Computed values

## palladium platinum gold oxide (PdPt₂AuO₆) in Cmmm
r²SCAN results
largest sphere-integrated spin magnetic moment: 0.41 μ_B

## zirconium rhodium palladium boride (Zr₂Rh₄Pd₂B) in I4/mmm
r²SCAN results
average partial charge on zirconium by Bader partitioning: 1.81 e
average partial charge on rhodium by Bader partitioning: -0.67 e
average partial charge on palladium by Bader partitioning: -0.59 e
average partial charge on boron by Bader partitioning: 0.22 e

## Mg6Sn3Bi in Cmc21
r²SCAN results
Drude plasma energy ħΩ_p: 2.19 eV
root-mean-square Fermi velocity: 3.83 ×10⁵ m/s
ρ_0 × λ: 43.1 ×10⁻¹⁶ Ω m²
lowest free-carrier plasma energy: 1.38 eV
largest principal value of ω_p: 3.05 eV
ρλ along the most favorable axis: 24.6 ×10⁻¹⁶ Ω m²

## Ca-Au-Ga compound Ca₃Au₉Ga₂ in Pnnm
r²SCAN results
V_zz at the Ga nucleus: -4.12 ×10²¹ V/m²
asymmetry parameter η of the Ga EFG tensor: 0.39
magnitude of e²qQ/h at the Ga site: 17.1 MHz
highest nuclear quadrupole resonance frequency of gallium: 8.74 MHz

## La-Ni-In compound LaNi₂In in Pmma
r²SCAN results
calculated band gap E_g: 0.0 eV

## copper zirconium fluoride (Cu₂ZrF₈) in I222
r²SCAN+U results
E_f: -2.8 eV per atom

## Ca-Mg-Ag-Zn compound CaMgAg₄Zn₂ in R3̄m
r²SCAN results
DOS at E_F: 0.30 per eV per atom

## barium tin sulfide (BaSn₂S₄) in Pnma
r²SCAN+rVV10 shifted to the HSE06 gap results
calculated absorption onset relative to the band gap: 0.21 eV
photon energy at which the direct absorption coefficient reaches 10 μm⁻¹: 2.66 eV
α_dir(589 nm): 0.00 per μm
η_max of an ideal 0.5 μm thick solar cell (direct transitions only): 15.6 %

## schafarzikite-type MgSb₂O₄
r²SCAN results
electron density-of-states effective mass: 1.9 m0
effective conduction band density of states (300 K): 6.5e+19 cm⁻³
CB1–CB2 separation: 0.14 eV
hole eff. mass: 2.2 m0
valence band DOS mass: 4.6 m0
effective density of states at the valence band edge at room temperature: 2.4e+20 cm⁻³

## SrCaMg2 in P4/mmm
r²SCAN results
calculated band gap E_g: 0.0 eV

## Li2TeBr6 in P-31m
r²SCAN+SOC results
SOC-corrected r2SCAN band gap: 2.13 eV

## manganese niobium oxide (MnNbO₄) in I4̄m2
r²SCAN+U results
E_f: -2.5 eV per atom

## C₁₇H₁₄FIO₂S in P1̄
r²SCAN+rVV10 results
calculated minimum direct band gap: 2.86 eV
calculated band gap with SOC: 2.84 eV

## hafnium palladium antimonide (Hf₂Pd₉Sb) in P4/mmm
r²SCAN results
V_zz at the Hf nucleus: -1.11 ×10²¹ V/m²
asymmetry parameter η of the Hf EFG tensor: 0.00
magnitude of e²qQ/h at the Hf site: 90.8 MHz
highest nuclear quadrupole resonance frequency of hafnium: 19.5 MHz
V_zz at the Sb nucleus: 5.76 ×10²¹ V/m²
asymmetry parameter η of the Sb EFG tensor: 0.00

## B1 Hf2 N1 in Cmcm
r²SCAN results
average partial charge on hafnium by Bader partitioning: 1.67 e
average partial charge on boron by Bader partitioning: -1.33 e
average partial charge on nitrogen by Bader partitioning: -2.02 e

## V-Ni-Ir compound VNiIr₂ in P4/mmm
r²SCAN results
average partial charge on vanadium by Bader partitioning: 1.36 e
average partial charge on nickel by Bader partitioning: 0.08 e
average partial charge on iridium by Bader partitioning: -0.72 e

## La2MgPd4As3 in P-4m2
r²SCAN results
volume-normalized absorption cross section of a small nanosphere in water (400–700 nm): 17 μm²/μm³
volume-normalized absorption cross section of a small nanosphere in water (700–1350 nm): 7.4 μm²/μm³

## Ta4Nb4W in I4/mmm
r²SCAN results
C11: 303 GPa
C12: 156 GPa
C13: 145 GPa
C33: 309 GPa
C44: 43.7 GPa
C66: 45.1 GPa

## silver indium gallium telluride (Ag₂InGaTe₄) in I4̄
r²SCAN+SOC results
valence-band spin-orbit splitting Δ_SO: 0.66 eV
valence-band spin-splitting energy: 7 meV
VB spin-splitting coefficient α: 0.31 eV Å
conduction-band spin splitting: 0.00 meV
conduction band spin splitting parameter α_c: 0.09 eV Å

## Y-Zr-Cu compound YZr₂Cu₉ in R3̄m
r²SCAN results
DOS at E_F: 0.71 per eV per atom

## thallium bismuth fluoride (Tl₂BiF₅) in Immm
r²SCAN results
volume per atom: 21 Å³/atom

## Ca-Cu-Sn compound CaCu₈Sn₃ in P3m1
r²SCAN results
reflectance (λ = 450 nm): 66 %
reflectance (λ = 550 nm): 69 %
reflectance (λ = 633 nm): 73 %
reflectance (λ = 650 nm): 73 %

## Hf5Ru4Au in P4/mmm
r²SCAN results
reflectance (λ = 450 nm): 42 %
reflectance (λ = 550 nm): 47 %
reflectance (λ = 633 nm): 52 %
reflectance (λ = 650 nm): 53 %

## Ge1 O8 Sr1 V2 in C2/c
r²SCAN results
Pugh ratio (K/G): 1.84
longitudinal sound velocity v_L: 5.64 km s⁻¹
transverse sound velocity: 3.16 km s⁻¹
mean sound velocity v_m: 3.52 km s⁻¹
Debye temperature θ_D: 438 K
minimum phonon thermal conductivity: 1.2 W/(m·K)